DFT results

crystal, symmetry, case, method, result
GeSiCSn, Cm, +1.5% (001) biaxial strain, DFT-PBE, distance from Si to its farthest first-shell neighbor 2.067 angstrom; out-of-plane strain normal to (001) -0.997 %
PtPdSi2, Pmn21, -, DFT-r2SCAN, distance from Si to its farthest first-shell neighbor 2.828 angstrom
HfTi3Si8, Amm2, -, DFT-PBEsol, distance from Si to its farthest first-shell neighbor 3.116 angstrom
Si2GeO6, C222, -1% (001) biaxial strain, DFT (LDA), distance from Si to its farthest first-shell neighbor 1.611 angstrom; out-of-plane strain normal to (001) 1.248 %